r2SCAN meta-GGA gives HfZn2F8 [C2/m, #12] an absolute value of eQV_zz/h at the hafnium nucleus of 1628 MHz and a highest ν_NQR(Hf) of 349 MHz.

r2SCAN meta-GGA predicts that ordered Mg0.5Zn2.5Pt [Immm, #71] has a computed E_gap with SO coupling of 0.00 eV.

r2SCAN meta-GGA predicts that SnMn2Na2S6 [C2/m, #12] has a Mn 3d PDOS per atom integrated over occupied states of 5.2, a centroid of the occupied Mn 3d PDOS (E_VBM = 0) of -2.95 eV, a Sn 5s PDOS per atom integrated over occupied states of 1.2, a centroid of the occupied Sn 5s PDOS (E_VBM = 0) of -8.27 eV, a Sn 5p PDOS per atom integrated over occupied states of 2.0 and a S 3p PDOS per atom integrated over occupied states of 4.8.

r2SCAN meta-GGA predicts that AlAuPt6 [P4/mmm, #123] has an average volume per atom of 15 Å³/atom.

r2SCAN+U gives LiNiCO7S [P2_1, #4] a hole effective mass along the b axis of 1.6 mₑ and an effective mass of holes in the a direction of 14 mₑ.

r2SCAN meta-GGA predicts that Sr3Ga3Ge2TaO14 [P321] has a Ge 4p PDOS per atom integrated over occupied states of 1.0, a centroid of the occupied Ge 4p PDOS (E_VBM = 0) of -3.42 eV, a Ta 5d PDOS per atom integrated over occupied states of 2.3, a centroid of the occupied Ta 5d PDOS (E_VBM = 0) of -3.17 eV, an O 2p PDOS per atom integrated over occupied states of 5.0 and a centroid of the occupied O 2p PDOS (E_VBM = 0) of -1.79 eV.

r2SCAN meta-GGA gives AuPa(PO4)2 [C2/m] a splitting of the top two valence bands of 0.01 eV.

r2SCAN meta-GGA gives palladium(II) selenide [R3m, #160] a real dielectric function ε_1(633 nm) of -5.5 and an imaginary part of the relative permittivity at 633 nm of 18.

r2SCAN meta-GGA predicts that Mn5Y12C15 [P-62m, #189] has a product of resistivity and electron mean free path along the least favourable axis of 73.7 ×10⁻¹⁶ Ω m² and a degree of spin polarization of the current of -29 %.

r2SCAN meta-GGA gives Ru4CoSc5 [P4/mmm, #123] a minimum Sc–Co interatomic distance of 2.74 angstrom and a minimum Sc–Ru interatomic distance of 2.74 angstrom.

r2SCAN meta-GGA gives In6Au4Rb [P-6m2, #187] an In 5p PDOS per atom integrated over occupied states of 2.0 and an In 5p-band center vs. E_F (occupied states) of -3.60 eV.

r2SCAN meta-GGA predicts that Zn11PtSc [C2/m, #12] has an ε_2 at 0.5 eV excluding the intraband (Drude) term of 108, an ε_2 at 0.75 eV excluding the intraband (Drude) term of 64, an ε_2 at 1 eV excluding the intraband (Drude) term of 42, an ε_2 at 1.25 eV excluding the intraband (Drude) term of 30, an ε_2 at 1.5 eV excluding the intraband (Drude) term of 25 and an ε_2 at 2 eV excluding the intraband (Drude) term of 18.

r2SCAN+rVV10 predicts that MnZn4Te4Se [I-4, #82] has an E_form of -0.6 eV/atom.

r2SCAN meta-GGA gives Au4PdY5 [P4/mmm, #123] a reflectance (λ = 450 nm) of 31 %, a reflectance (λ = 550 nm) of 32 %, a reflectance (λ = 633 nm) of 57 % and a reflectance (λ = 650 nm) of 61 %.

r2SCAN meta-GGA predicts that WCo2Ni [I4/mmm] has an average volume per atom of 12 Å³/atom.

r2SCAN+rVV10 gives La6IrSe3S2 [C2/m] a real dielectric function ε_1(633 nm) of 0.80 and an imaginary part of the relative permittivity at 633 nm of 3.0.